Computed values

Calculations on a C atom (bonded to 1 C at 1.53 Å and 3 Si at 1.90 to 1.93 Å; 1.2 Å from the defect's centre; 1.3 Å into the 4H-SiC from the interface at the Si face (0001) of 4H-SiC) at a regular C-C bond with added H (charge 0; spin moment 1 μB; 1.0 Å into the 4H-SiC from the interface at the Si face (0001) of 4H-SiC) in a stack of model 4 of SiO$_{2}$ on polar 4H-SiC surfaces with r²SCAN ΔSCF on HSE06 geometries (remark: atoms' shifts narrowly missed their lab check; one small model of the interface; the mean of any spin-split line; the passivant doesn't stay bonded at the defect; the named bond stays whole, and another breaks) yield a core-level C 1s binding-energy shift (relative to the mean line inside the 4H-SiC without the defect) of 0.83 eV.
Calculations on the reaction CHCHCHCH* → CHCHCH* + CH* on N/Ti-terminated TiN(100) with rev-vdW-DF2 (remark: not checked against measurements) yield a reaction energy (each species adsorbed separately) of 1.41 eV.
Calculations on the aqueous equilibrium [SiO2(OH)2]²⁻ + C2H4O2 ⇌ [SiO2(C2H3O2)(OH)]²⁻ + H2O (ligand, in any protonation state: acetate) with DLPNO-CCSD(T)/CBS//B3LYP-D4 plus ωB97M-V/SMD solvation with no outer waters (remark: not checked against measurements, and ωB97M-V/SMD's mean absolute error on binding constants is 8.1 log units) yield a log10 of the equilibrium constant at 25 °C of -0.2.
With LAK on r²SCAN geometries, we obtain for an H atom (neighbours Ga at 1.54 Å (which has 3 O), Ga at 1.92 Å (4 O); nearest O at 2.38 and 2.50 Å) at interstitial H (charge -1; as H on metal; nearest metals Ga at 1.5 Å, Ga at 1.9 Å, Ga at 3.1 Å, Ga at 3.6 Å and In at 3.8 Å) in amorphous multicomponent oxide with In, Ga and Zn cations in a mole ratio of 2:3:1 (remark: such values missed their lab check, which had only other elements; a learned potential made the glass; usually not the lowest form at this charge; includes a lasting rearrangement of the glass) a quadrupole coupling C_Q of ²H of 0.100 MHz and a field-gradient asymmetry η of 0.16.
With PBEsol on rescaled r²SCAN geometries, we obtain for a suspended (001)-oriented film, 1.18 nm in thickness, of niobium arsenide in I4$_{1}$md (8 atomic planes, different top and bottom terminations (top: Nb), ordered array of 8.3 H adatoms per nm² on the upper surface, at 300 K, current flow in the better-conducting in-plane ⟨100⟩ direction) (remark: not checked against measurements; functionals differ widely on its moments) a ballistic conductance per width (Fermi level shifted by -0.2 eV) of 7.41 G₀/nm, a ballistic conductance per width (Fermi level shifted by -0.1 eV) of 8.48 G₀/nm, a ballistic conductance per width (Fermi level shifted by +0.1 eV) of 5.40 G₀/nm and a ballistic conductance per width (Fermi level shifted by +0.2 eV) of 3.20 G₀/nm.
With r²SCAN+rVV10, we obtain for orthorhombic Pca2₁ ZrO$_{2}$ ((011) thin film under 0% epitaxial strain, equal biaxial, single-domain, Cartesian 1 along the longest lattice vector, 3 along +P with fluorite as the zero of polarization) a clamped-ion piezoelectric constant e33 of 0.66 C/m², an internal-strain part of the piezoelectric constant e33 of -2.32 C/m² and a clamped-ion elastic constant C33 of 423 GPa.
Calculations on one Mo atom filling a monovacancy 2.3 Å beneath the Pd(111) surface with r²SCAN+rVV10 on rescaled rev-vdW-DF2 geometries (remark: the same calculation in rev-vdW-DF2 missed its lab check on pure metals) yield a substitution energy (Mo taken from solid Mo, Pd returned to solid Pd) of -1.42 eV and a segregation energy (from the like site 4.5 Å deep, negative if this site is favored) of -0.19 eV.
Calculations on Zr(NMe2)4 adsorbed on bare Cu(111) (coverage 0.67 per nm², intact) with rev-vdW-DF2 yield a shortest bond from adsorbate Zr to surface Cu of 3.08 Å.